Ta on Si's site in beta-Si3N4 (P63/m) (charge +1, atom: N with 2 Si at 1.75 Å and 1 Ta at 1.92 Å, 1.9 Å from the defect) was studied in r2SCAN ΔSCF (remark: such values missed their lab check), where its N 1s XPS chemical shift vs. the equivalent site in the defect-free crystal equals 0.69 eV, its N 1s XPS chemical shift vs. the mean of all nitrogen sites in the defect-free crystal equals 0.79 eV, its initial-state N 1s binding-energy shift with respect to the corresponding site in the pristine crystal equals 1.08 eV and its final-state term of the N 1s CLS (referenced to the equivalent site in the defect-free bulk) equals -0.39 eV.
Within r2SCAN ΔSCF on r2SCAN+rVV10 geometries, an N atom (in C4H13NSi2; bonded to H and 2 Si, and to Ir of the surface) of reacted SiMe3(NHSiMe3) (split into C4H13NSi2 (on Ir) and 2 × CH3 (on Ir)) on clean (111) surface of iridium (θ = 0.98 nm⁻²) (remark: not checked against measurements; other products may be lower) is found to have a core-level N 1s binding-energy shift (relative to N bonded to H and 2 Si in gaseous SiMe3(NHSiMe3), after adding the adsorbate-free surface's work function) of 0.46 eV, an initial-state part of the N 1s shift (relative to N bonded to H and 2 Si in gaseous SiMe3(NHSiMe3), after adding the adsorbate-free surface's work function) of 3.19 eV and a final-state (screening) part of the N 1s shift (relative to N bonded to H and 2 Si in gaseous SiMe3(NHSiMe3), after adding the adsorbate-free surface's work function) of -2.73 eV.
An N atom (in C3H3N2; bonded to 2 C, and to 2 Mo of the surface) of reacted imidazole (split into C3H3N2 (on Mo) and H (on Mo)) on O(2×1)/Mo(110) with threefold-hollow adsorption at θ_O = 0.5 (θ = 0.89 nm⁻²) was studied in RPBE ΔSCF on r2SCAN+rVV10 geometries (remark: not checked against measurements; other products may be lower), where its core-level N 1s binding-energy shift (relative to N bonded to 2 C in gaseous imidazole, after adding the adsorbate-free surface's work function) equals -0.28 eV.
An N atom (bonded to 3 C and In) of intact adsorbed (3-dimethylaminopropyl)dimethylindium on clean amorphous InGaZnO4 (θ = 0.86 nm⁻²) was studied in r2SCAN ΔSCF on r2SCAN+rVV10 geometries (remark: not checked against measurements; one small patch, and a learned potential made the glass; partly dissociated, with a bond stretched by over 18%; at best metastable, as a reacted form is lower), where its core-level N 1s binding-energy shift (relative to N bonded to 3 C and In in gaseous InMe2(dmp)) equals 1.17 eV, its initial-state part of the N 1s shift (relative to N bonded to 3 C and In in gaseous InMe2(dmp)) equals 2.11 eV and its final-state (screening) part of the N 1s shift (relative to N bonded to 3 C and In in gaseous InMe2(dmp)) equals -0.94 eV.
Within HSE06 ΔSCF on r2SCAN+rVV10 geometries, an N atom (in C11H24HfN3; bonded to H, 2 C and Hf; donating an H bond to O) of reacted HfCp(NMe2)3 (split into C9H17HfN2 (on O) and C2H7N (with H from the slab, with no bond to the surface)) on HfO2 (amorphous, 6.7 surface OH per nm²) (θ = 0.84 nm⁻²) (remark: not checked against measurements; one small patch, and a learned potential made the glass; other products may be lower) is found to have a N 1s core-level shift relative to N bonded to 2 C and one Hf in gas-phase CpHf(NMe2)3 of 0.58 eV.
Within HSE06 ΔSCF, an N atom (bonded to 3 Ga at 1.97 to 2.02 Å and 1 Al at 2.04 Å; 2.6 Å from the defect's centre; 0.7 Å into the Al0.25Ga0.75N from the interface at the N face (000-1) of Al0.25Ga0.75N) at an O vacancy (charge +2; 1.1 Å into the amorphous Al2O3 from the interface at the N face (000-1) of Al0.25Ga0.75N) in a stack of Al0.25Ga0.75N(0001) with an overlayer of Al2O3 (remark: atoms' shifts narrowly missed their lab check; one small model of the interface; the glass has partly ordered; includes a wider rearrangement of the stack; not converged with the cell's size) is found to have a N 1s XPS peak shift towards higher binding energy from the mean peak position inside defect-free Al0.25Ga0.75N of 0.55 eV.
An N atom (in C16H41N4Nb; bonded to 2 C and Nb) of reacted Nb(NtBu)(NEt2)3 (turned into C16H41N4Nb (with H2 from the slab, on O)) on α-cristobalite SiO2(101) with 4.9 Q³ silanols/nm² (θ = 0.61 nm⁻²) was studied in HSE06 ΔSCF on r2SCAN+rVV10 geometries (remark: not checked against measurements; other products may be lower), where its core-level N 1s binding-energy shift (relative to N bonded to 2 C and Nb in gaseous Nb(NtBu)(NEt2)3) equals 1.26 eV.
Within HSE06 ΔSCF on r2SCAN geometries, the complex formed by nitrogen incorporated on the carbon sublattice and phosphorus incorporated on the carbon sublattice in 4H-SiC (4H polytype, charge 0, on the C site with 4 Si at 1.89 Å and the C site with 4 Si at 1.88 to 1.90 Å, atom: N with 4 Si at 1.82 to 1.97 Å, part of the defect) (remark: such values missed their lab check) is found to have a N 1s core-level shift with respect to N_C in the +1 charge state of -1.43 eV.
Within r2SCAN ΔSCF on HSE06 geometries, an N atom (bonded to 1 H at 1.04 Å, 2 Si at 1.78 to 1.89 Å and 1 Ga at 2.19 Å; 3.2 Å from the defect's centre; 1.5 Å into the amorphous Si3N4 from the interface at the metal face (0001) of Al0.25Ga0.75N) at interstitial H (charge +1; 1.5 Å into the amorphous Si3N4 from the interface at the metal face (0001) of Al0.25Ga0.75N) in a stack of Al0.25Ga0.75N with Si3N4 films on its polar faces (remark: atoms' shifts narrowly missed their lab check; one small model of the interface) is found to have an EB(N 1s, with defect) − EB(N 1s, same atom without defect) of 0.35 eV.
Within r2SCAN ΔSCF, the complex formed by nitrogen incorporated on the oxygen sublattice and the oxygen vacancy in ZnO (charge -1, atom: N with 4 Zn at 1.91 to 1.93 Å, part of the defect) (remark: such values missed their lab check) is found to have a N 1s core-level shift with respect to N_O in the -1 charge state of 0.07 eV, an initial-state contribution to the N 1s core-level shift relative to substitutional N on the O site in charge state -1 of 0.19 eV and a final-state relaxation contribution to the N 1s BE shift (reference: N on the O sublattice at charge -1) of -0.12 eV.
Within PBEsol ΔSCF on r2SCAN geometries, N on O's site in HfZrO4 (Pc) (polar orthorhombic phase, Hf and Zr in alternate (001) planes, charge +1, on the O site with 2 Hf at 2.04 to 2.13 Å and 1 Zr at 2.17 Å, atom: N with 1 O at 1.54 Å, 2 Hf at 2.15 to 2.20 Å and 2 Zr at 2.29 to 2.91 Å, part of the defect) (remark: such values missed their lab check) is found to have a N 1s core-level shift with respect to N_O in the -1 charge state of 2.54 eV.
F on S's site next to N on S's site in 2H-MoS2 (P63/mmc) (2H polytype, at the measured lattice, charge 0, atom: N with 3 Mo at 1.97 to 1.98 Å and 1 F at 2.41 Å, part of the defect) was studied in PBEsol ΔSCF on r2SCAN geometries (remark: such values missed their lab check), where its N 1s core-level shift with respect to N_S in the -1 charge state equals 0.72 eV.
Re on Al's site in wurtzite AlN (P63mc) (charge 0, atom: N with 4 Al at 1.91 to 1.95 Å and 1 Re at 2.58 Å, 2.6 Å from the defect) was studied in r2SCAN ΔSCF (remark: such values missed their lab check), where its EB(N 1s) − EB(N 1s, perfect crystal) equals 0.40 eV, its initial-state N 1s binding-energy shift with respect to the pristine crystal equals 0.67 eV and its final-state term of the N 1s CLS (referenced to the defect-free bulk) equals -0.27 eV.
An N atom (bonded to 3 Ti of the surface) of adsorbed atomic N on O-terminated TiN(111) (1 ML of O on the sites of the next N layer, with H on one third of the O atoms) (θ = 1.08 nm⁻²) was studied in r2SCAN ΔSCF on r2SCAN+rVV10 geometries (remark: not checked against measurements; an idealized termination; a bond of the surface opens), where its XPS chemical shift of N 1s vs. N bonded to 3 H in NH3(g) (adsorbate-free surface work function added) equals -6.04 eV, its initial-state N 1s CLS vs N bonded to 3 H in NH3(g), after adding Φ of the adsorbate-free surface equals -0.77 eV and its core-hole relaxation component of the nitrogen 1s binding energy shift relative to N bonded to 3 H in an isolated NH3 molecule, vacuum-aligned by adding the work function of the adsorbate-free slab equals -5.27 eV.
The complex formed by the gallium vacancy and interstitial hydrogen in GaN (charge -2, atom: N with 3 Ga at 1.86 Å, 2.1 Å from the defect) was studied in HSE06 ΔSCF on r2SCAN geometries (remark: such values missed their lab check), where its EB(N 1s) − EB(N 1s, perfect crystal) equals -2.16 eV.
An N atom (bonded to 4 Ti at 1.95 to 2.12 Å; 2.2 Å from the defect's centre; in the electrode's outer plane) at a Ti vacancy (in the electrode's outer plane) in a stack of monoclinic HfO2(010) between TiN(001) electrodes was studied in LAK ΔSCF on r2SCAN geometries (remark: atoms' shifts narrowly missed their lab check; one small model of the interface; the stack has a lower, rebuilt form), where its EB(N 1s, with defect) − EB(N 1s, same atom without defect) equals -0.68 eV.
An N atom (bonded to 2 C and Zr, and to Ru of the surface) of intact adsorbed ZrCp(NMe2)3 on Ru(0001) slab with an ordered (2×2) overlayer of O adatoms in threefold hcp positions (¼ monolayer) (θ = 0.99 nm⁻²) was studied in PBEsol ΔSCF on r2SCAN+rVV10 geometries (remark: not checked against measurements), where its N 1s core-level shift with respect to N bound to 2 C and Zr in gaseous ZrCp(NMe2)3 after adding the adsorbate-free surface's work function equals 0.40 eV.
An N atom (in C2H5N; bonded to 2 C, and to Al and Ru of the surface) of reacted Ta(NMe2)5 (split into C8H24N4Ta (on Al and Ru), C2H5N (on Al and Ru) and H (on Ru)) on bare (110) face of RuAl (θ = 1.00 nm⁻²) was studied in PBEsol ΔSCF on r2SCAN+rVV10 geometries (remark: not checked against measurements; other products may be lower), where its N 1s binding energy plus the adsorbate-free surface's work function, minus the mean 1s binding energy of the inequivalent N atoms bonded to 2 C and Ta in gas-phase Ta(NMe2)5 equals 0.81 eV.
An N atom (bonded to 2 C and Si, and to Al of the surface) of intact adsorbed SiMe3(NMe2) on Al2O3 (amorphous, 7.2 surface OH per nm²) (θ = 0.90 nm⁻²) was studied in HSE06 ΔSCF on r2SCAN+rVV10 geometries (remark: not checked against measurements; one small patch, and a learned potential made the glass; the surface is metastable, as it has a lower form), where its N 1s core-level shift relative to N bonded to 2 C and one Si in gas-phase SiMe3(NMe2) equals 1.23 eV.
Within r2SCAN ΔSCF on HSE06 geometries, an N atom (bonded to 3 Si at 1.71 to 1.79 Å; 3.1 Å from the defect's centre; 3.9 Å into the amorphous Si3N4 from the interface) at an N vacancy (charge +1; 5.8 Å into the amorphous Si3N4 from the interface) in a stack of SiO2 on Si3N4 (remark: atoms' shifts narrowly missed their lab check; one small model of the interface; atoms move off their sites; not converged with the cell's size) is found to have an EB(N 1s, with defect) − EB(N 1s, same atom without defect) of -0.06 eV.
Within HSE06 ΔSCF on r2SCAN geometries, the complex formed by nitrogen incorporated on the arsenic sublattice and the arsenic vacancy in GaAs (charge -1, atom: N with 4 Ga at 2.04 to 2.11 Å, part of the defect) (remark: such values missed their lab check; one k-point can split like atoms by about 0.3 eV) is found to have a N 1s core-level shift with respect to N_As in the 0 charge state of -0.44 eV.